Calculated properties

GaTaTe4 (space group P2/m), on the lattice of GaVTe4
functional: r2SCAN+D3(BJ)
density of states within about 0.4 eV of the Fermi level: 0.405 states/eV per atom

KYInTaO$_6$ (space group P4mm), with the lattice vectors of KYBiTaO$_6$
functional: PBE+D3(BJ)
hole mass (harmonic mean over directions): 1.808 m_e

Ga$_5$AlP$_6$ (space group Cm), +1% (001) biaxial strain
functional: DFT-PBE
hole mass (harmonic mean over directions): 0.238 m_e

Zr$_2$VRu$_3$Si$_3$ (space group Amm2), +1% (001) biaxial strain
functional: DFT-PBEsol
net magnetic moment: 0.14 μB/atom

CdGeN2 (space group P3m1)
functional: SevenNet-l3i5 (machine-learned potential)
bulk modulus: 123 GPa

In2CS (space group R3m)
functional: SevenNet-0 (machine-learned potential)
bulk modulus: 74 GPa

Mg$_2$Cd (space group Fm-3m), with the lattice vectors of Mg$_2$Sn
functional: DFT (LDA)
density of states within about 0.2 eV of the Fermi level: 0.474 states/eV per atom
mean Fermi velocity: 9.773 10⁵ m/s

BaMnPBi (space group I4/mmm)
functional: MACE-MPA-0 (machine-learned potential)
remark: not the ground state
volume: 27.1 Å³/atom